Simulation summary

formula	symmetry	case	theory	result
LaYS3	P21/m	(100) surface, 15.6 Å film	r2SCAN+SOC	theoretical bandgap energy 1.5 eV
RuTaB	Pmma, no. 51	-	r2SCAN-L	DOS near EF (about ±0.4 eV) 0.514 states/eV per atom